RPBE gives a single Ru adatom on Cu(111) with 0.25 ML Al substituted into the top layer (remark: the same calculation in r2SCAN+rVV10 missed its lab check on metal adatoms; functionals disagree on its spin; the added element's arrangement is assumed) an adatom binding energy relative to the free atom (negative = bound) of -3.267 eV.